Calculated properties

InGaZnO4 in a low-density amorphous state at 5.53 g/cm³, O atom (bonded to 3 In and 1 Zn; 2.50 Å from the defect) at an O vacancy (charge +2; the missing O was bonded to 3 In; nearest metals In at 2.3 Å, In at 2.4 Å, In at 3.0 Å, Ga at 3.5 Å and In at 3.6 Å) by LAK on r²SCAN geometries (remark: such values missed their lab check; a learned potential made the glass; includes a lasting rearrangement of the glass; the sign means little, as η is near 1) → NQCC C_Q for ¹⁷O 1.68 MHz